DFT results

MgY2 in No. 63, (001) surface, t_film = 13.5 Å by r2SCAN → density of states within about 0.2 eV of the Fermi level 1.283 states/eV per atom
GaNb5Sn2 in No. 15, (100) surface, t_film = 10.6 Å by r2SCAN → density of states within about 0.2 eV of the Fermi level 0.820 states/eV per atom
CuS2Se3Y6 in No. 12, (010) surface, t_film = 17.8 Å by PBEsol → density of states within about 0.2 eV of the Fermi level 0.414 states/eV per atom
MgRhCuSn in F-43m, (110) surface, 8.9 Å film by r2SCAN → density of states within about 0.2 eV of the Fermi level 0.406 states/eV per atom
AsP in C2/m, sheet, 5 layers by mBEEF → density of states within about 0.2 eV of the Fermi level 0.089 states/eV per atom
Cr3Rh4 in No. 12, (100) surface, t_film = 8.2 Å by PBEsol (remark: doubtful) → density of states within about 0.2 eV of the Fermi level 1.197 states/eV per atom, spin polarisation near the Fermi level 7.05 %, largest spin moment on one atom 1.939 μB
PtTeY2, (11-20) thin film, thickness ≈ 10 Å, indices referred to the ordered cell by r2SCAN → density of states within about 0.2 eV of the Fermi level 0.534 states/eV per atom
BaGa3Ni in No. 107, (100) surface, t_film = 11.0 Å by r2SCAN+rVV10 → density of states within about 0.2 eV of the Fermi level 0.655 states/eV per atom